Computed values

(110) cubic CoNbPb surface in No. 216, 10.6 Å film
functional: DFT-LDA
remark: doubtful: it includes the strain energy of another functional's geometry
surface energy: 2.2 J/m²

(11-20) trigonal Co2NiSi6 surface in No. 164, 5.6 Å film
functional: DFT-LDA
surface energy: 2.0 J/m²

(11-20) rhombohedral magnesium germanium nitride surface in No. 166, 7.4 Å film
functional: PET-OMat-S (machine-learned potential)
surface energy: 2.0 J/m²

(010) orthorhombic ordered Sc0.6In0.4N surface in No. 71, 4.6 Å film
functional: PET-MAD-S 1.6 (machine-learned potential)
surface energy: 1.1 J/m²

(100) tetragonal NbO4Ti surface in No. 119, 7.8 Å film
functional: SevenNet-l3i5 (machine-learned potential)
surface energy: 0.6 J/m²

(100) orthorhombic As2Ga3Sb surface in No. 44, 4.1 Å film
functional: GGA-PBE
remark: doubtful: it includes the strain energy of another functional's geometry
surface energy: 0.4 J/m²

hcp In in P63/mmc, (0001) surface, 15.8 Å film
functional: r²SCAN
surface energy: 0.4 J/m²
experiment: In (I4/mmm): mean surface energy 0.63 J/m² (generally measured just below the melting point)

(111) cubic Ag3Ni surface in No. 221, 9.2 Å film
functional: PET-OMat-S (machine-learned potential)
surface energy: 0.9 J/m²